Computed values

compound	space group	functional	average volume per atom [A^3/atom]
La₃Cu₂Zn₂Si₄	Immm, orthorhombic	r²SCAN	19.9
ordered CsAgSe₀.₅S₀.₅	P2₁/m, monoclinic	r2SCAN+rVV10	40.1
C10H12AgN7O3	P-1	r2SCAN+rVV10	9.6
Cs3Pb2Br3Cl4	Immm	r2SCAN+rVV10	39.5
Ag₂HgF₄	Imma, orthorhombic	r²SCAN	16.6
La₆Ru₃Bi	P2₁/m, monoclinic	r²SCAN	30.1
Sr2NiAgAs4	Amm2	r²SCAN	21.8
RbTlHfBr₆	P3̄1c, trigonal	r2SCAN+rVV10	37.7
LiSrInO₃	P2₁/m, monoclinic	r²SCAN	13.0
K₂TlWBr₈	P1̄, triclinic	r2SCAN+U+rVV10	32.7
Sn₂Se₂S	Cmc2₁, orthorhombic	r2SCAN+rVV10	24.9
ScZr₃Ni₈	R3m, rhombohedral	r²SCAN	13.7